Simulation summary

compound, space group, theory, result
orthorhombic intermetallic Mg3Pd3Zn2, "Immm, No. 71", r2SCAN+rVV10, computed electronic band gap 0.00 eV
tetragonal intermetallic MoAgGa2, "P4/mmm, No. 123", vdW-DF3-opt1, enthalpy of formation 0.02 eV/atom